DFT results

Pd₆SbTe₂ (I4mm, No. 107)
functional: r2SCAN
average Bader volume of Pd: 16.9 Å3
average Bader volume of Sb: 17.5 Å3
average Bader volume of Te: 26.9 Å3

Cd₃HgAs₂Br₂ (Pmma, No. 51)
functional: r2SCAN+rVV10
average Bader volume of Hg: 30.2 Å3
average Bader volume of Cd: 23.5 Å3
average Bader volume of As: 30.8 Å3
average Bader volume of Br: 37.4 Å3

Al₂AuZr₂ (C2/m, No. 12)
functional: r2SCAN
average Bader volume of Zr: 16.8 Å3
average Bader volume of Au: 30.2 Å3
average Bader volume of Al: 16.0 Å3

Sr6Pd3Ag (P21/m)
functional: r2SCAN
average Bader volume of Sr: 27.4 Å3
average Bader volume of Pd: 45.0 Å3
average Bader volume of Ag: 46.8 Å3

Mg12InGa6 (R-3)
functional: r2SCAN
average Bader volume of Mg: 8.6 Å3
average Bader volume of In: 55.5 Å3
average Bader volume of Ga: 37.0 Å3

PdCaSrO₃ (C2/m, No. 12)
functional: r2SCAN
average Bader volume of Sr: 16.0 Å3
average Bader volume of Ca: 11.9 Å3
average Bader volume of Pd: 15.9 Å3
average Bader volume of O: 13.6 Å3

C₉H₉N₃O₂ (P1̄, No. 2)
functional: r2SCAN+rVV10
average Bader volume of C: 9.4 Å3
average Bader volume of H: 6.0 Å3
average Bader volume of O: 16.4 Å3
average Bader volume of N: 10.5 Å3

Ag₂AcGe₂ (I4/mmm, No. 139)
functional: r2SCAN
average Bader volume of Ac: 25.6 Å3
average Bader volume of Ag: 20.6 Å3
average Bader volume of Ge: 21.7 Å3

Ga2Al (Cmmm)
functional: r2SCAN
average Bader volume of Ga: 18.4 Å3
average Bader volume of Al: 14.0 Å3

La3Rh7Pd2 (R-3m)
functional: r2SCAN
average Bader volume of La: 19.8 Å3
average Bader volume of Rh: 18.0 Å3
average Bader volume of Pd: 17.0 Å3

Fe12Ge3As2 (R32)
functional: r2SCAN
average Bader volume of Fe: 11.4 Å3
average Bader volume of Ge: 15.6 Å3
average Bader volume of As: 18.5 Å3

Sr8Au2Sn (C2/m)
functional: r2SCAN
average Bader volume of Sr: 28.9 Å3
average Bader volume of Au: 61.1 Å3
average Bader volume of Sn: 75.7 Å3

SnIn₂Tl₂Cl₆ (C2/m, No. 12)
functional: r2SCAN+rVV10
average Bader volume of Tl: 32.4 Å3
average Bader volume of In: 29.5 Å3
average Bader volume of Sn: 22.1 Å3
average Bader volume of Cl: 32.2 Å3

Sr2ScGaS5 (Cmc21)
functional: r2SCAN
average Bader volume of Sr: 18.5 Å3
average Bader volume of Sc: 10.3 Å3
average Bader volume of Ga: 12.2 Å3
average Bader volume of S: 29.4 Å3

PtNiSr₂N (P4/mmm, No. 123)
functional: r2SCAN
average Bader volume of Sr: 17.7 Å3
average Bader volume of Ni: 17.3 Å3
average Bader volume of Pt: 33.5 Å3
average Bader volume of N: 13.7 Å3

Mg2GaAl2 (Cmmm)
functional: r2SCAN
average Bader volume of Mg: 6.9 Å3
average Bader volume of Ga: 30.6 Å3
average Bader volume of Al: 24.0 Å3

TlPd₅Se (P4/mmm, No. 123)
functional: r2SCAN
average Bader volume of Pd: 16.8 Å3
average Bader volume of Tl: 17.5 Å3
average Bader volume of Se: 16.3 Å3

GaPt₄Sb (P4/mmm, No. 123)
functional: r2SCAN
average Bader volume of Pt: 20.3 Å3
average Bader volume of Ga: 10.0 Å3
average Bader volume of Sb: 16.3 Å3

MoTi₂Ge₂ (P4/mbm, No. 127)
functional: r2SCAN
average Bader volume of Ti: 10.5 Å3
average Bader volume of Mo: 19.5 Å3
average Bader volume of Ge: 18.7 Å3

PtTmGe₂ (Immm, No. 71)
functional: r2SCAN
average Bader volume of Tm: 15.7 Å3
average Bader volume of Pt: 23.0 Å3
average Bader volume of Ge: 18.4 Å3

RhMgCa₄ (C2/c, No. 15)
functional: r2SCAN
average Bader volume of Ca: 20.2 Å3
average Bader volume of Mg: 66.2 Å3
average Bader volume of Rh: 41.6 Å3

SrPt3P (P4mm)
functional: r2SCAN
average Bader volume of Sr: 16.1 Å3
average Bader volume of Pt: 20.7 Å3
average Bader volume of P: 13.5 Å3

ZnPdLaGe₂ (I4̄m2, No. 119)
functional: r2SCAN
average Bader volume of La: 22.0 Å3
average Bader volume of Pd: 20.2 Å3
average Bader volume of Zn: 14.5 Å3
average Bader volume of Ge: 20.0 Å3

YMg4Rh5 (P4/mmm)
functional: r2SCAN
average Bader volume of Y: 13.5 Å3
average Bader volume of Mg: 5.3 Å3
average Bader volume of Rh: 24.7 Å3